DFT results

HSE06 hybrid DFT predicts that a neutral missing P atom in InRbP [C2/m] (36-site supercell) has a calculated widest gap near the Fermi level of 0.615 eV and a calculated gap between filled and empty levels of 0.000 eV.